Within DFT (r2SCAN), Ni2AlSi3 [P-4m2] is found to have a formation energy per atom of -0.5 eV/atom.

SrNb4O10 [P1] was studied in DFT (r2SCAN), where its ρ_calc equals 5.41 g/cm3, its decomposition energy (negative if stable) equals 135 meV/atom and its E_coh per atom equals 6.57 eV/atom.

Within hybrid DFT (HSE06), MgHgTeSe [R3m] (temperature: 300) is found to have a κ_L along c at 300 K (HSE06, phonon BTE) of 2.27 W/m-K.

Within DFT (r2SCAN), Cd3BeS4 [I-42m] is found to have a computed energy band gap of 2.1 eV.

Within DFT (r2SCAN), the (221) surface plane of HfRh3B [Pm-3m] is found to have a work function of 4.5 eV.

K2Ta15O32 [P-1] was studied in DFT (r2SCAN), where its max. atomic moment equals 0.06 μB.

The (11-1) surface plane of CuAlSeS [Cc] was studied in DFT (r2SCAN), where its specific surface energy equals 0.5 J m⁻².

In6MoO12 [R-3] was studied in r2SCAN+rVV10, where its highest AO figure of merit for longitudinal acoustic waves equals 0.70 10⁻¹⁵ s³/kg, its max. Brillouin FOM (n⁷p²/ρv) equals 59.5 10⁻⁹ m² s/kg, its pressure coefficient of the mean refractive index equals -1.74 10⁻³ per GPa and its stress-optical constant C_max equals 6.22 per TPa.

Within DFT (r2SCAN), the (100) surface of TiHg [P4/mmm] is found to have a specific surface energy of 1.5 J m⁻².

ferberite (ferrous tungstate) [P2/c] was studied in r2SCAN+U with the gap of HSE06, with independent particles, where its k_film(365 nm) equals 0.12 and its optical constant n of the film at a wavelength of 365 nm equals 2.65.

zircon lutetium vanadate (temperature: 300) was studied in Boltzmann equation in the hybrid HSE06, where its HSE06-BTE ⟨κ_l⟩ at 300 K equals 6.44 W/m-K, its smallest principal value of the HSE06 BTE lattice thermal conductivity tensor at 300 K equals 5.97 W/m-K, its max-to-min anisotropy ratio of the phonon thermal conductivity at 300 K from HSE06 BTE calculations equals 1.24 and its HSE06 mean relative line width of the phonon modes at 300 K from the Peierls-Boltzmann equation equals 2.27 %. In the lab, it shows a thermal conductivity of 7.5 W/(m K) (single crystal, along a, undoped, approximate literature average).

Within r2SCAN with the gap of HSE06, with independent particles, La3SiN4F [Pnma] is found to have a k_film(193 nm) of 1.28 and an optical constant n of the film at a wavelength of 193 nm of 2.40.

Zn3InGaO6 [R3m] was studied in DD-RSH-CAM with spin-orbit coupling, where its computed smallest vertical gap relative to the band gap E_g, both from DD-RSH-CAM equals 0.00 eV.

chalcopyrite AISe [I-42d] was studied in r2SCAN+rVV10, where its ρ_calc equals 5.73 g/cm3, its decomposition energy (negative if stable) equals -18 meV/atom and its E_coh per atom equals 3.30 eV/atom. When it is measured, the density is 5.81 g/cm³ (chalcopyrite, X-ray) and the cohesive energy is 3.122 eV per atom (mass spectrometry).

Within r2SCAN+rVV10, Zr5Sn3Si [P63/mcm] is found to have a redness minus yellowness (a* − b*) of -3.8.

Within GW (G0W0 from r2SCAN), cubic magnesium metasilicate perovskite is found to have a computed energy band gap of 5.8 eV. When MgSiO3 (enstatite, Pbca) is measured, the band gap is 8.8 eV (300 K, normal-incidence specular reflectance).